First-principles data

Compound & Case & Functional & Remark & Enthalpy at 298 K relative to the separated reactants [kJ/mol] \\
\hline
the product complex of the gas-phase ligand exchange MoF6 + Ga(CH3)3 → Mo(CH3)F5 + Ga(CH3)2F & singlet & PBE0-D3(BJ)//ωB97X-D3(BJ) & not checked against measurements & -102.0 \\
encounter complex in the gas-phase protolytic reaction of Al(CH3)2(OH) with H2O yielding Al(CH3)(OH)2 and CH4 & singlet & PBE0-D3(BJ)//ωB97X-D3(BJ) & not checked against measurements & -71.6 \\
entrance-channel complex of the gas-phase Ta(CH3)3Cl2 + O → Ta(CH2)(CH3)2Cl2 + OH abstraction & triplet & r2SCAN-D4//ωB97X-D3(BJ) & not checked against measurements & -308.6 \\
product complex (PC) for Mo(OH)F5 + H2O → Mo(OH)2F4 + HF (protolysis, gas phase) & singlet & r2SCAN-D4//ωB97X-D3(BJ) & not checked against measurements & -29.9 \\
product complex of the gas-phase ligand exchange Rh(hfac)(CO)2 + SiH(CH3)3 → RhH(CO)2 + Si(CH3)3(OC(CF3)(CHC(CF3)(O))) & singlet; hfac: hexafluoroacetylacetonate & PW6B95-D3(BJ)//ωB97X-D3(BJ) & not checked against measurements & 22.3 \\
reactant complex (RC) for the ligand-exchange reaction HfH3I + BH3 → HfH4 + BH2I in the gas phase & singlet & r2SCAN-D4//ωB97X-D3(BJ) & not checked against measurements & -257.5 \\
the reactant complex of the gas-phase abstraction Nb(CH3)3Cl2 + CH3 → Nb(CH3)3Cl + CH3Cl & doublet & ωB97M-V//ωB97X-D3(BJ) & not checked against measurements & -0.7 \\
pre-reactive complex of the abstraction Ta(CH3)3Cl2 + CH3 → Ta(CH2)(CH3)2Cl2 + CH4 in the gas phase & doublet & PBE0-D3(BJ)//ωB97X-D3(BJ) & not checked against measurements & -0.3 \\
the reactant complex of the gas-phase protolysis TaHCp2(OH)2 + H2O → TaCp2(OH)3 + H2 & singlet & r2SCAN-D4//ωB97X-D3(BJ) & not checked against measurements & -34.3 \\
product complex for the gas-phase abstraction reaction NiCl2 + SiCl3 → NiCl + SiCl4 & doublet & PBE0-D3(BJ)//ωB97X-D3(BJ) & not checked against measurements & -173.5 \\
post-reaction complex of the ligand exchange TaH(CH3O)4 + SiH4 → TaH2(CH3O)3 + SiH3OCH3 in the gas phase & singlet & PW6B95-D3(BJ)//ωB97X-D3(BJ) & not checked against measurements & 6.9 \\
product complex of the gas-phase protolysis Ru(MeCp)2 + N2H4 → Ru(NH2NH)(MeCp) + MeCpH & singlet; MeCpH: 1-methylcyclopentadiene & PW6B95-D3(BJ)//ωB97X-D3(BJ) & not checked against measurements & 129.0 \\
product complex (PC) for Rh(OH)2F4 + H2O → Rh(OH)3F3 + HF (protolysis, gas phase) & quartet & ωB97M-V//ωB97X-D3(BJ) & not checked against measurements & -59.0 \\
the product complex of the gas-phase ligand exchange Rh(acac)(cod) + BCl3 → Rh(cod)Cl + BCl2OC(CH3)(CHC(CH3)(O)) & singlet; acac: acetylacetonate, cod: 1,5-cyclooctadiene & ωB97M-V//ωB97X-D3(BJ) & not checked against measurements & -150.2 \\
the product complex of the gas-phase protolysis Pt(MeCp)(CH3)3 + CH3SH → Pt(CH3S)(CH3)3 + MeCpH & singlet; MeCpH: 1-methylcyclopentadiene & r2SCAN-D4//ωB97X-D3(BJ) & not checked against measurements & -13.5 \\
post-reaction complex of the ligand exchange WH(CH3)5 + SiH4 → WH2(CH3)4 + SiH3CH3 in the gas phase & singlet & r2SCAN-D4//ωB97X-D3(BJ) & not checked against measurements & -106.7 \\
the product complex of the gas-phase ligand exchange In(CH3)3 + SiF4 → In(CH3)2F + SiF3CH3 & singlet & r2SCAN-D4//ωB97X-D3(BJ) & not checked against measurements & -50.0 \\
reactant complex of the gas-phase protolysis Rh(CH2CHCH2)3 + CH3C(O)OH → Rh(CH2CHCH2)2(CH3C(O)O) + CH3CHCH2 & singlet & PW6B95-D3(BJ)//ωB97X-D3(BJ) & not checked against measurements & -28.9 \\
encounter complex in the gas-phase protolytic reaction of Si(CH3)(OH)3 with H2O yielding Si(OH)4 and CH4 & singlet & PW6B95-D3(BJ)//ωB97X-D3(BJ) & not checked against measurements & -28.5 \\
intermediate complex in the ligand exchange IrF6 + Ga(CH3)3 → Ir(CH3)F5 + Ga(CH3)2F in the gas phase & quartet, whose only reacting bonds are the old Ir-F and the new Ga-F & r2SCAN-D4//ωB97X-D3(BJ) & not checked against measurements; strong spin-orbit coupling is left out & -134.2 \\
the product complex of the gas-phase ligand exchange Ir(acac)3 + AlH3 → IrH(acac)2 + AlH2(acac) & singlet; acac: acetylacetonate & r2SCAN-D4//ωB97X-D3(BJ) & not checked against measurements & -279.2 \\
reactant complex of the gas-phase reaction MoH2Cp2 + Si(NH2)(OSiH3)3 → MoH2(NH2)Cp + Si(OSiH3)3(cyclo[CHCHCHCHCH]) & singlet; second reactant: a molecular model of an amino group on oxide; surface modeled: silicon oxynitride & r2SCAN-D4//ωB97X-D3(BJ) & not checked against measurements & -33.1 \\
intermediate complex in the ligand exchange Ta(CH3O)5 + Al(CH3)3 → Ta(CH3O)4(CH3) + Al(CH3O)(CH3)2 in the gas phase & singlet, with both the old and the new bonds & PBE0-D3(BJ)//ωB97X-D3(BJ) & not checked against measurements & -121.2 \\
gas-phase adduct of MoBr4 with SiH2Cl2 preceding the silylation step that forms Mo(SiHCl2)Br3 and HBr & triplet & r2SCAN-D4//ωB97X-D3(BJ) & not checked against measurements & -3.3 \\
reactant complex of the gas-phase ligand exchange WOF4 + SiH3N(CH3)2 → WO(N(CH3)2)F3 + SiH3F & singlet & PW6B95-D3(BJ)//ωB97X-D3(BJ) & not checked against measurements & -91.8 \\
product complex of RhF6 + CH3C(O)OH → Rh(CH3C(O)O)F5 + HF (gas-phase protolysis) & quartet & PW6B95-D3(BJ)//ωB97X-D3(BJ) & not checked against measurements & -122.5 \\
entrance-channel complex of the gas-phase SiCl(CH3)3 + O → SiCl(CH2)(CH3)2 + OH abstraction & triplet & r2SCAN-D4//ωB97X-D3(BJ) & not checked against measurements & -11.7 \\
reactant complex of the gas-phase abstraction Co(tmeda)Cl2 + NH2 → Co(CH3N(CH2)CH2CH2N(CH3)CH3)Cl2 + NH3 & triplet; tmeda: tetramethylethylenediamine & PBE0-D3(BJ)//ωB97X-D3(BJ) & not checked against measurements; spin-contaminated & -75.9 \\
reactant complex (RC) for the ligand-exchange reaction IrHF5 + AlH3 → IrH2F4 + AlH2F in the gas phase & quartet & PW6B95-D3(BJ)//ωB97X-D3(BJ) & not checked against measurements; strong spin-orbit coupling is left out & -293.1 \\
post-reaction complex of the ligand exchange AlH(CH3)2 + BBr3 → AlH(CH3)Br + BBr2CH3 in the gas phase & singlet & PW6B95-D3(BJ)//ωB97X-D3(BJ) & not checked against measurements & -237.5 \\
reactant complex (RC) for the ligand-exchange reaction AlH(CH3)2 + SiH(CH3)3 → AlH2(CH3) + Si(CH3)4 in the gas phase & singlet & ωB97M-V//ωB97X-D3(BJ) & not checked against measurements & -33.3 \\
product complex (PC) for ScH2Br + H2 → ScH3 + HBr (protolysis, gas phase) & singlet & PW6B95-D3(BJ)//ωB97X-D3(BJ) & not checked against measurements & 183.4 \\